compound	space group	case	functional	result
mercury(II) orthoborate (Hg3(BO3)2)	R-3c	-	r2SCAN	ε_∞ (r2SCAN) 4.04
LaNiZnSi2	I-4m2	-	r2SCAN	cell volume per atom 17 Å³ per atom
La3Ga	Pm-3m	at: R	PBEsol, harmonic	softest optical mode frequency at q = 0 in GGA-PBEsol (negative if unstable) 22 cm^-1; highest Γ-point phonon frequency without LO-TO splitting (PBEsol) 102 cm^-1; lowest phonon frequency at cell-doubling q-points (PBEsol, negative if imaginary) 32 cm^-1; most negative phonon frequency (PBEsol, 0 if no imaginary modes) 0 cm^-1; ω_max (PBEsol phonons) 117 cm^-1; average phonon wavenumber in GGA-PBEsol 72 cm^-1
NaCaSb	F-43m	-	r2SCAN+rVV10	E_f -0.9 eV per atom
MgAgBi	F-43m	-	isotropic Eliashberg theory in PBEsol	superconducting critical temperature T_c from the isotropic Eliashberg equations 0.0 K
Re3BeAlSi4	P4/nmm	-	LDA	inverse absorption coefficient α⁻¹ at 30.4 nm from time-dependent density functional theory 69.2 nm; inverse absorption coefficient α⁻¹ at 58.4 nm from time-dependent density functional theory 10.9 nm; TDDFT reflectance at 30.4 nm 0.34 %; TDDFT reflectance at 58.4 nm 43.9 %
Tl2InTaS4	I-42m	-	HSE06	computed min. direct gap 2.63 eV; computed band gap in the presence of spin-orbit coupling 2.16 eV
CaAl2B6	Pbam	-	r2SCAN	cell volume per atom 10 Å³ per atom